DFT results

[r²SCAN] a-InGaZnO4 cooled at a rate of 270 × 10¹² K/s, O atom (bonded to 2 In, 1 Ga and 1 Zn; 2.61 Å from the defect) at an O vacancy (charge +2; the missing O was bonded to 3 In and 1 Ga; nearest metals In at 2.2 Å, In at 2.3 Å, Ga at 2.3 Å, In at 2.7 Å and In at 3.4 Å) (remark: such values missed their lab check; a learned potential made the glass; the structure isn't a minimum in HSE06): quadrupole coupling C_Q of ¹⁷O = -1.10 MHz, field-gradient asymmetry η = 0.53